Calculated properties

[r²SCAN] Y3InAl3 in C2/m, #12: theoretical band gap = 0.00 eV
[r²SCAN] Cd2URuO8 in Cmmm, #65: closest Ru–O contact distance = 1.77 Å, closest U–O contact distance = 1.96 Å, closest Cd–O contact distance = 2.23 Å
[r2SCAN+rVV10] Cs2YScSe4 in P-3m1, #164: DOS effective mass md* of the conduction band = 1.6 mₑ, NC (300 K) = 5e+19 per cm³, CB1–CB2 separation = 0.25 eV, valence-band hole effective mass = 0.87 mₑ, m*_DOS,h = 2.6 mₑ, effective valence band density of states (300 K) = 1e+20 per cm³
[r²SCAN] Ca2RuSi2 in C2/m, #12: Ca 3d PDOS at EF (states/eV/Ca atom) = 0.32, Ru 4d PDOS at EF (states/eV/Ru atom) = 0.70, Si 3p PDOS at EF (states/eV/Si atom) = 0.35
[HSE06] Ca2YbBN3 in P4/mmm, #123: theoretical band gap = 0.00 eV
[r2SCAN+U] Sr3Co2NbO9 in C2, #5: single-crystal elastic constant C46 = -16.7 GPa
[r²SCAN] Ag2In8Sn3 in C2/m, #12: closest Ag–In contact distance = 2.77 Å, closest In–Sn contact distance = 3.04 Å
[r2SCAN+rVV10] C4H8F2O6Pb2S2 in C2/c, #15: avg. Bader vol. (Pb) = 20.1 Å3, avg. Bader vol. (H) = 7.0 Å3, avg. Bader vol. (C) = 8.6 Å3, avg. Bader vol. (O) = 15.4 Å3, avg. Bader vol. (S) = 5.0 Å3, avg. Bader vol. (F) = 13.6 Å3
[r²SCAN] TiCrAl in Amm2, #38: atomic volume = 15.6 Å³/atom
[r²SCAN] La2Co2SnGeC in Cm, #8: Vzz at the Sn nucleus = 11.9 ×10²¹ V/m², electric field gradient asymmetry η at the tin nucleus = 0.93, Vzz at the Ge nucleus = 11.4 ×10²¹ V/m², electric field gradient asymmetry η at the germanium nucleus = 0.61, absolute value of eQV_zz/h at the germanium nucleus = 54.0 MHz, highest pure quadrupole resonance frequency of germanium = 8.73 MHz
[r²SCAN] CsKMgF4 in I4mm, #107: Vzz at the Cs nucleus = 1.72 ×10²¹ V/m², electric field gradient asymmetry η at the cesium nucleus = 0.00, absolute value of eQV_zz/h at the cesium nucleus = 0.142 MHz, highest pure quadrupole resonance frequency of cesium = 0.031 MHz, Vzz at the K nucleus = 1.44 ×10²¹ V/m², electric field gradient asymmetry η at the potassium nucleus = 0.00
[r²SCAN] Zr3PdPt2Ga2Al in Amm2, #38: average interband ε₂ between 800 and 2500 nm = 24